mBEEF run on cubic CsKSe (F-43m) finished: volume = 45.4 Å³/atom